First-principles data

Within hybrid DFT (HSE06), K₂HgSnTe₄ (potassium mercury tin telluride) (space group I4̄2m, no. 121) is found to have a calculated least direct gap of 1.58 eV, a density of 5.31 g/cm³ and an energy above competing phases of -8 meV/atom.
Within hybrid DFT (HSE06), AcSbO4 (space group I41/a) is found to have a calculated least direct gap of 4.42 eV.
Measurements on PbBi2S4 (Pnma) find a density of 7.19 g/cm³ (galenobismutite, X-ray density, X-ray cell). galenobismutite (PbBi₂S₄) was studied in DFT (r2SCAN), where its density equals 6.85 g/cm³, its energy above competing phases equals 0 meV/atom and its cohesive energy equals 3.24 eV/atom.
Within r2SCAN+rVV10, Sr3As2O2Te4 (space group C2) is found to have a density of 5.31 g/cm³, an energy above competing phases of 83 meV/atom and a cohesive energy of 4.03 eV/atom.
Experiment gives LiCl (Fm-3m) a cohesive energy of 3.4 eV per atom. Experiment gives LiCl (cubic, Fm-3m) a density of 2.07 g/cm³ (298 K). Within DFT (r2SCAN), wurtzite LiCl is found to have a density of 1.72 g/cm³ and a cohesive energy of 3.51 eV/atom.
Within DFT-PBE, Ba₂NbSbO₆ (space group R3, no. 146) is found to have a volume of 17 Å³/atom.
In the lab, CsBaI3 (phase not stated) shows a density of 4.8 g/cm³ (single crystal, Eu-doped). CsBaI₃ (cesium barium iodide) (space group Cmcm, no. 63) was studied in r2SCAN+rVV10, where its density equals 4.27 g/cm³, its energy above competing phases equals 48 meV/atom and its cohesive energy equals 3.42 eV/atom.
Li₂SnO₃ (lithium tin oxide) (space group C2/m, no. 12) was studied in DFT (r2SCAN), where its formation energy equals -2.1 eV/atom.
RbCuO (rubidium copper oxide) (space group I4/mmm, no. 139) was studied in r2SCAN with independent particles and HSE06's gap, where its spread of the onset of absorption between polarisations equals 0.73 eV.
Within PBEsol, harmonic, Th₂HgTe (thorium mercury telluride) (space group Fm3̄m, no. 225) (element: Te) is found to have a lowest optical phonon at Γ (negative if imaginary) by PBEsol of 90 cm⁻¹, a highest phonon at Γ without the LO shift by PBEsol of 113 cm⁻¹, a lowest phonon among the waves that double the cell (negative if imaginary) by PBEsol of 24 cm⁻¹, a most imaginary phonon (negative, or 0 if there is none) by PBEsol of 0 cm⁻¹, a top of the phonon spectrum by PBEsol of 125 cm⁻¹ and a mean phonon frequency by PBEsol of 76 cm⁻¹.
Within DFT-PBEsol, Sc₂AlGe (scandium aluminum germanide) (space group Fm3̄m, no. 225) (wavelength: 250, thickness: 10) is found to have a least plasma energy over polarisations of 5.24 eV, a reflectance at 250 nm of 44 %, a plasmonic quality −ε1/ε2 at 250 nm of 0.20, a lightness L* of 83, a redness a* of 2 and a yellowness b* of 3.
the Cs-Mn-Bi compound CsMnBi (space group P4/nmm, no. 129) was studied in r2SCAN+rVV10, where its formation energy equals -0.4 eV/atom.
Within hybrid DFT (HSE06), Pb₅Sn(CO₃)₆ (space group Cm, no. 8) is found to have a calculated band gap with spin-orbit coupling of 3.92 eV.
Within DFT-PBEsol, Sr₂PmAlO₅ (strontium promethium aluminum oxide) (space group P4mm, no. 99) is found to have a rise of pressure for each kelvin at fixed volume and 300 K by PBEsol of 4.41 MPa/K.
YAl2Si2 (space group P-3m1) was studied in DFT-PBEsol, where its mean linear thermal expansion at 300 K in the full quasi-harmonic approximation by PBEsol equals 10.5 10⁻⁶/K and its share of the other modes' expansion at 300 K that stiffening modes cancel, by PBEsol equals 0.0 %.
TlBi₃O₄I₂ (space group Amm2, no. 38) was studied in DD-RSH-CAM with spin-orbit coupling, where its calculated excess of the least direct gap over the band gap by DD-RSH-CAM equals 0.47 eV.
Within DFT (r2SCAN), NaTi2CO2 (space group P-3m1) is found to have a phonon-limited resistivity at 300 K along the best direction of 19.12 μΩ cm, a ratio of the highest to the lowest resistivity by direction of 77.84, a phonon-limited resistivity at 77 K by Ziman's formula in r2SCAN of 1.39 μΩ cm, a rise of the phonon-limited resistivity with temperature at 300 K in r2SCAN of 0.473 % per K, a Drude lifetime of the electrons at 300 K in r2SCAN of 10.7 fs and a plasma energy in r2SCAN of 4.00 eV.
Within PBE0, NaOH (space group R3m, no. 160) is found to have a net magnetic moment of 0.0 μB/atom.
Within DFT (r2SCAN), Th₃ZrO₈ (thorium zirconium oxide) (space group I4̄2m, no. 121) is found to have a density of 8.95 g/cm³, an energy above competing phases of 59 meV/atom and a cohesive energy of 7.88 eV/atom.
Cs3BAs2 (space group C2/c) was studied in DD-r2SCANH with spin-orbit coupling, where its excess of the least direct gap over the band gap by DD-r2SCANH equals 0.05 eV.
Within DFT (r2SCAN), Sr₂CdUO₆ (strontium cadmium uranium oxide) (space group P2₁/c, no. 14) is found to have a density of 6.88 g/cm³, an energy above competing phases of 2 meV/atom and a cohesive energy of 5.69 eV/atom.
Ba₂HgCdTe₄ (barium mercury cadmium telluride) (space group P2₁/m, no. 11) was studied in r2SCAN+rVV10, where its density equals 6.24 g/cm³, its energy above competing phases equals 26 meV/atom and its cohesive energy equals 3.27 eV/atom.
SrRu2P2 (space group I4/mmm) was studied in phonons alone in PBEsol, at 300 K, where its mean free path of electrons at 300 K equals 8.6 nm.
Within DFT (r2SCAN), Li₆CaAlSi (lithium calcium aluminum silicide) (space group P3m1, no. 156) is found to have a highest vibration at Γ, without the longitudinal shift of 417 cm⁻¹, a lowest optical vibration of 117 cm⁻¹ and a root-mean-square frequency of the vibrations of 272 cm⁻¹.